DFT results

crystal	space group	case	functional	remark	result
monoclinic VMo3S7Se	#8	-3% uniaxial deformation along [001]	GFN1-xTB (tight binding)	-	mean density of states in a window of roughly ±0.4 eV centred on EF 0.552 states/eV per atom
TiTaW3	Fmm2	-	MACE-MPA-0 (machine-learned potential)	-	compression modulus 246 GPa
tetragonal Ti4Ag3Au5	#107	60% unlike-species pairs, I4mm ordering	r²SCAN	-	density 12.02 g/cm^3; mean NN distance 2.799 Å; cell length a 4.317 Å; length of lattice vector c 22.23 Å
Ga7AlTe3Se5	P3m1	+1.5% biaxial strain in the (0001) plane	r2SCAN+D3(BJ)	-	calculated minimum direct band gap 0.688 eV
trigonal BaSrIn4O8	#162	-	SG4	without LO-TO splitting	maximum zone-center phonon frequency (no LO-TO splitting) 768 cm^-1
HgF	I4/mmm	-	evGW0@PBEsol	-	calculated band gap 3.43 eV
monoclinic SnGeSe2	#5	-	optB88-vdW	doubtful: it includes the strain energy of another functional's geometry	total energy with respect to the C2/m-ordered phase -1.609 meV per atom
TiVWCo9	R3m	-3.6% biaxial strain in the (11-20) plane, other dimensions held	r²SCAN	doubtful	strain energy 64.17 meV per atom
tetragonal Mn2PdAuSb2	#115	-	PBEsol+SOC	-	net magnetization 1.50 μB/atom
VCd3	Pm-3m	on the lattice of NbCd3	HSE	-	net magnetization 0.59 μB/atom
Ba3HfMn2O9	P-3m1	+3% shear strain between [0001] and [11-20]	mBJ	-	largest local magnetic moment (spin contribution) 2.509 μB
tetragonal Nb7Si	#139	lattice fixed to that of V7Si	r²SCAN	-	589 nm reflectivity 70.73 %; real part of the complex refractive index at 589 nm 4.038; 589 nm extinction coefficient 5.459; real part of the complex refractive index at 193 nm 2.089; 193 nm extinction coefficient 3.154